Simulation summary

According to DFT-r2SCAN, HfTaPt4 (C2/m) has a density of states at the Fermi energy of 0.27 per eV per atom.

At the DFT-r2SCAN level, Sr2Pt4GaGe3 (P-4m2) shows a density of states at the Fermi energy of 0.50 per eV per atom.

According to r2SCAN+rVV10, PtAu2Sb6 (P-31m) has a density of states at the Fermi energy of 0.39 per eV per atom.

According to DFT-r2SCAN, TaPd2Pt (I-4m2) has a density of states at the Fermi energy of 0.32 per eV per atom.

According to DFT-r2SCAN, Zr2S3 (P-31c) has a density of states at the Fermi energy of 0.41 per eV per atom.

At the DFT-r2SCAN level, HfZrTiNiPd3As4 (Pm) shows a density of states at the Fermi energy of 0.10 per eV per atom.

According to DFT-r2SCAN, Sr2HfNbO6 (C2/m) has a density of states at the Fermi energy of 0.27 per eV per atom.

According to DFT-r2SCAN, Sr4Al5 (P6_3/mmc) has a density of states at the Fermi energy of 0.50 per eV per atom.

At the DFT-r2SCAN level, ZrPtAg (I4mm) shows a density of states at the Fermi energy of 0.36 per eV per atom.

According to DFT-r2SCAN, HfIrAu (I4mm) has a density of states at the Fermi energy of 0.44 per eV per atom.

At the DFT-r2SCAN level, Nb5W4Mn (P4/mmm) shows a density of states at the Fermi energy of 0.64 per eV per atom.

At the DFT-r2SCAN level, Y2Ga4Al3 (Cmce) shows a density of states at the Fermi energy of 0.31 per eV per atom.